Simulation summary

gaseous Ti(C5H4Me)2Cl2, from the crystal with space group Pnma, 4 formula units per primitive cell, hypothetical packing copied from the Hf analogue
functional: rev-vdW-DF2
magnitude of the molecular dipole: 4.05 D
Ti-Cl bond length (avg.): 2.334 Å
Ti-C bond length (avg.): 2.408 Å

loss of one H atom from adsorbed SiHF3 to the Si/Ti-terminated Ti5Si3(0001) surface, leaving SiF3* and H*
functional: optB88-vdW//rev-vdW-DF2
remark: not checked against measurements; the program warned about an electronic state
ΔE_rxn (species adsorbed separately): -1.03 eV

β-Si3N4 [P63/m], vacancy of N, on the N site with 3 Si neighbours at a mean 1.74 Å, net spin 1 μB at charge -2 and 0 μB at charge -3
functional: r2SCAN
remark: a lower electronic state was found; such barriers missed their lab check, and real ones can be far lower
classical barrier to electron trapping by the defect in charge state -2, from configuration-coordinate curves: 0.15 eV
electron capture barrier from Marcus theory (initial charge state -2): 0.15 eV

β-Ga2O3 [C2/m], Ar at an interstitial site, in the lowest-energy configuration along its migration path
functional: HSE06
remark: not checked against measurements
lowest principal value of the force dipole tensor at defect charge q = 0 (positive when it dilates the crystal): 13.3 eV
intermediate eigenvalue of the elastic dipole tensor in charge state 0 (positive for lattice expansion): 20.5 eV
maximum eigenvalue of the elastic dipole tensor P_ij for q = 0 (positive = expansive): 25.3 eV

tetragonal P4mm PbZr0.5Ti0.5O3(001) ferroelectric capacitor with Ag(001) electrodes under short-circuit boundary conditions, 17 cation planes thick, ending in PbO, ordered alloy, fcc Ag strained to fit the film, single domain, planes counted from the interface that the polarization points away from
functional: r2SCAN+rVV10
remark: not checked against measurements; an interface reacted
out-of-plane polar offset Δz(cation–anion) at cation plane 1: 0.78 Å
out-of-plane polar offset Δz(cation–anion) at cation plane 2: 0.34 Å
out-of-plane polar offset Δz(cation–anion) at cation plane 3: 0.46 Å
out-of-plane polar offset Δz(cation–anion) at cation plane 4: 0.34 Å
out-of-plane polar offset Δz(cation–anion) at cation plane 5: 0.47 Å
out-of-plane polar offset Δz(cation–anion) at cation plane 6: 0.35 Å

Cl⁻ production by DEA to gas-phase SiH2ClI with SiH2I as the neutral fragment
functional: r2SCAN-D4//ωB97X-D3(BJ)
remark: not checked against measurements
thermodynamic threshold energy at 0 K: 0.89 eV

In-Zn-O in the amorphous phase (In:Zn at. ratio 1:1), Zn atom (bonded to 4 O; 3.94 Å from the defect) at an O vacancy (charge 0; the missing O was bonded to 2 In and 1 Zn; nearest metals In at 1.7 Å, Zn at 2.0 Å, In at 2.2 Å, In at 3.1 Å and Zn at 3.8 Å)
functional: r2SCAN
remark: not checked against measurements; a learned potential made the glass; with the core hole its sign may differ
Zn 1s XPS binding energy shift (initial-state approximation) referenced to the mean of all Zn sites in the defect-free film: 0.24 eV
initial-state chemical shift of the Zn 1s XPS binding energy from the same atom's defect-free value: -0.14 eV

In-Zn-O in the amorphous phase (In:Zn at. ratio 1:3), O atom (bonded to 1 In and 3 Zn; 2.91 Å from the defect) at interstitial H (charge -1; as H on metal; nearest metals Zn at 1.7 Å, Zn at 1.8 Å, Zn at 2.5 Å, Zn at 2.6 Å and Zn at 3.0 Å)
functional: r2SCAN
remark: such values missed their lab check; a learned potential made the glass; usually not the lowest form at this charge; includes a lasting rearrangement of the glass
nuclear quadrupole coupling constant C_Q of ¹⁷O: 3.12 MHz
electric field gradient asymmetry parameter: 0.16